Formula & Symmetry & Case & Functional & Remark & Calculated band gap [eV] \\
\hline
trigonal Mo3Se4Te2 & P3m1 & at p = 3 GPa & MN15 & - & 2.10 \\
trigonal HfMoSiC3 & P3m1 & - & DFT (PBEsol) & - & 0.00 \\
tetragonal Cs2MnF5 & P4/mmm & - & DFT (r2SCAN) & not the ground state & 0.76 \\
monoclinic PdGeSe4 & P2/m & biaxially strained by +1% in the (100) plane & r2SCAN+rVV10 & - & 0.00 \\